Computed values

With DFT-r2SCAN, we obtain for ordered Zr2Sn0.5Si0.5 (space group P4/mcc, #124) an interband imaginary permittivity ε″ at 0.5 eV of 45, an interband imaginary permittivity ε″ at 0.75 eV of 39, an interband imaginary permittivity ε″ at 1 eV of 35, an interband imaginary permittivity ε″ at 1.25 eV of 26, an interband imaginary permittivity ε″ at 1.5 eV of 22 and an interband imaginary permittivity ε″ at 2 eV of 18.
Calculations on C7H8O4 (space group P2_1/c, #14) with r2SCAN+rVV10 yield a DOS effective mass m_d* of the conduction band of 23 m₀, a CB effective density of states at 300 K of 2.8e+21 per cm³, an energy separation between the two lowest conduction bands of 0.00 eV, a m_h* of 6.9 m₀, a valence-band density-of-states effective mass of 13 m₀ and an effective valence band density of states (300 K) of 1.1e+21 per cm³.
With DFT-r2SCAN, we obtain for Y2ZrIr4Ga3 (space group P-4m2, #115) a λ at the reflectance dip of 550 nm and a reflectivity at the dip wavelength of 46 %.
Calculations on LaSn3 (space group P6_3/mmc, #194) with DFT-r2SCAN yield an interband imaginary permittivity ε″ at 0.5 eV of 77, an interband imaginary permittivity ε″ at 0.75 eV of 51, an interband imaginary permittivity ε″ at 1 eV of 48, an interband imaginary permittivity ε″ at 1.25 eV of 39, an interband imaginary permittivity ε″ at 1.5 eV of 35 and an interband imaginary permittivity ε″ at 2 eV of 23.